Formula; Space group; System; Method; Remark; Result
GaNbO4; I-4; on the lattice of GaVO4; r2SCAN; -; "wavenumber of the lowest-lying optical phonon at the Brillouin zone centre (negative if imaginary) 102.4 cm^-1; direction-averaged optical dielectric constant 2.692; zero-frequency electronic refractive index (directional average) 1.641; birefringence n∥ − n⊥ relative to the optic axis 0.008"
Cs2MgI3Cl; #71; -; PET-MAD-S 1.6 (machine-learned potential); -; wavenumber of the lowest-lying optical phonon at the Brillouin zone centre (negative if imaginary) 32.58 cm^-1
MgHfAuZn; #216; -; r2SCAN; -; wavenumber of the lowest-lying optical phonon at the Brillouin zone centre (negative if imaginary) 96.14 cm^-1
AlZn3GaSe6; #160; -; rVV10; -; wavenumber of the lowest-lying optical phonon at the Brillouin zone centre (negative if imaginary) 24.59 cm^-1
barium nickelate; #186; +3% [11-20] uniaxial strain; r2SCAN; doubtful; "wavenumber of the lowest-lying optical phonon at the Brillouin zone centre (negative if imaginary) 26.86 cm^-1; direction-averaged optical dielectric constant 5.490; zero-frequency electronic refractive index (directional average) 2.343"
ZrAuCu4; #216; -0.8% (111) biaxial strain; EAM (force field); -; wavenumber of the lowest-lying optical phonon at the Brillouin zone centre (negative if imaginary) 76.86 cm^-1
La2PbSnO6; #148; -; r2SCAN; -; wavenumber of the lowest-lying optical phonon at the Brillouin zone centre (negative if imaginary) 80.93 cm^-1
ordered Ge0.25Si0.75C; #115; +3% [001] uniaxial strain; r2SCAN; -; "wavenumber of the lowest-lying optical phonon at the Brillouin zone centre (negative if imaginary) 210.1 cm^-1; direction-averaged optical dielectric constant 6.839; zero-frequency electronic refractive index (directional average) 2.615"
Cd4Zn3S6Se; #160; under 2 GPa; Stillinger-Weber (force field); -; wavenumber of the lowest-lying optical phonon at the Brillouin zone centre (negative if imaginary) 37.75 cm^-1
FrK2F3; #164; uniaxial strain ∥ [0001]: +2.4%, transverse dimensions constant; PBEsol; -; "wavenumber of the lowest-lying optical phonon at the Brillouin zone centre (negative if imaginary) 47.06 cm^-1; direction-averaged optical dielectric constant 2.279; zero-frequency electronic refractive index (directional average) 1.510; birefringence n∥ − n⊥ relative to the optic axis -0.035"
TaIrGa5; #123; -; PBEsol; -; wavenumber of the lowest-lying optical phonon at the Brillouin zone centre (negative if imaginary) 35.18 cm^-1
rutile-type zirconia; -; -; HSE06; -; wavenumber of the lowest-lying optical phonon at the Brillouin zone centre (negative if imaginary) 128.8 cm^-1
V2Zn5In; #21; -; PET-OMat-S (machine-learned potential); -; wavenumber of the lowest-lying optical phonon at the Brillouin zone centre (negative if imaginary) 57.74 cm^-1
TiV2MoN4; P3m1; -; PBEsol; -; wavenumber of the lowest-lying optical phonon at the Brillouin zone centre (negative if imaginary) 159.4 cm^-1
Pb3Sn3S2Se4; #164; +2.25% [1-100] uniaxial strain; SG4; -; wavenumber of the lowest-lying optical phonon at the Brillouin zone centre (negative if imaginary) 31.67 cm^-1
Zn2Si2Bi3Sb; #5; -; SevenNet-l3i5 (machine-learned potential); -; wavenumber of the lowest-lying optical phonon at the Brillouin zone centre (negative if imaginary) 34.69 cm^-1
ZrSe; P4/nmm; on the lattice of ZrS; HSE06; -; wavenumber of the lowest-lying optical phonon at the Brillouin zone centre (negative if imaginary) -84.52 cm^-1
ordered Sn0.375Ge0.25Si0.375; #156; -; GFN1-xTB (tight binding); -; wavenumber of the lowest-lying optical phonon at the Brillouin zone centre (negative if imaginary) 14.89 cm^-1
TiNb2C2; #166; -; MACE-MPA-0 (machine-learned potential); -; wavenumber of the lowest-lying optical phonon at the Brillouin zone centre (negative if imaginary) 120.5 cm^-1
chalcopyrite copper indium sulfide; -; -3% (100) biaxial strain; PBEsol; -; wavenumber of the lowest-lying optical phonon at the Brillouin zone centre (negative if imaginary) 66.07 cm^-1
Ga3Al3P2Sb4; #156; uniaxial strain ∥ [11-20]: +1.5%, transverse dimensions constant; r2SCAN; -; wavenumber of the lowest-lying optical phonon at the Brillouin zone centre (negative if imaginary) 33.13 cm^-1
RuO2; P42/mnm; -0.75% biaxial strain in the (001) plane; PBEsol; -; wavenumber of the lowest-lying optical phonon at the Brillouin zone centre (negative if imaginary) 176.2 cm^-1
Ta5Fe; P4/mmm; +2.4% biaxial strain in the (100) plane; HSE06; -; wavenumber of the lowest-lying optical phonon at the Brillouin zone centre (negative if imaginary) 22.70 cm^-1
Ca2AsPS6; #146; -1% (0001) biaxial strain; r2SCAN+D3(BJ); -; wavenumber of the lowest-lying optical phonon at the Brillouin zone centre (negative if imaginary) 41.05 cm^-1